Computed values

Task: estimate the PET-OMat-S (machine-learned potential) result for Be3HgS2Te2 [P3m1].
Answer: volume 21.5 Å³/atom